First-principles data

We ran DFT-r2SCAN on the 12 O atoms (those within 4 Å of the defect) at an O vacancy holding one H (charge +1; as H on metal; the missing O was bonded to 2 Ga and 2 Zn; nearest metals Zn at 1.6 Å, Zn at 2.2 Å, Ga at 2.3 Å, Ga at 2.6 Å and Ga at 3.5 Å) in amorphous InGaZnO4 quenched at 3 K/ps (remark: not checked against measurements; a learned potential made the glass; without the cell's charged background, about 0.2 eV higher per unit of positive charge) and found that its mean O 1s ΔBE (initial state, same atoms, defective minus defect-free) is -0.03 eV.